{"formula": "Mn4SrO8", "sg": "C2/m", "xc": "r2SCAN+U", "gap slope with pressure [meV/GPa]": -29.5, "theoretical gap slope with log volume [eV]": 2.27, "theoretical least direct gap slope with log volume [eV]": 0.64, "log moment slope with log volume": 0.19, "hydrostatic bulk modulus [GPa]": 77.0}
{"formula": "Co2IrO6", "sg": "P42/mnm", "xc": "r2SCAN+U shifted to the HSE06 gap", "refractive index at long wavelengths": 3.83, "electronic permittivity": 14.7, "refractive index at 589 nm": 4.69, "birefringence at long wavelengths": 0.203, "birefringence at 589 nm": 0.363, "onset of direct absorption at 1 per μm [eV]": 1.27}